We ran r2SCAN on orthorhombic Ho2SiO4Se [Pbcm] and found that its C11 is 219 GPa, its C12 is 83.2 GPa, its C13 is 59.7 GPa, its C22 is 244 GPa, its C23 is 69.2 GPa and its C33 is 227 GPa.
When Ca2IrPtSn4 [Amm2] is calculated with r2SCAN, the C44 is 36.4 GPa, the C55 is 35.9 GPa and the C66 is 67.5 GPa.
When monoclinic C4H4CdN4O6 [P2_1/c] is calculated with r2SCAN+rVV10, the C11 is 36.2 GPa, the C12 is 16.5 GPa, the C13 is 24.1 GPa, the C22 is 28.4 GPa, the C23 is 18.7 GPa and the C33 is 45.0 GPa.
We ran r2SCAN on monoclinic Na2ZnGeO4 [Pc] and found that its C11 is 111 GPa, its C12 is 40.3 GPa, its C13 is 67.4 GPa, its C22 is 112 GPa, its C23 is 80.4 GPa and its C33 is 125 GPa.
When Zr2CoGe [P21/m] is calculated with r2SCAN, the C46 is -4.0 GPa.
We ran r2SCAN+U on Ba2VO(PO4)2 [C2/c] and found that its C44 is 28.5 GPa, its C55 is 46.2 GPa, its C66 is 20.2 GPa, its C15 is -8.2 GPa, its C25 is -3.2 GPa and its C35 is -17.4 GPa.
We ran r2SCAN on rhombohedral SrPt4ZnSb [R-3] and found that its C15 is -0.4 GPa.
When orthorhombic Ba2Pd3P3 [Immm] is calculated with r2SCAN, the C44 is 39.6 GPa, the C55 is 45.9 GPa and the C66 is 45.0 GPa.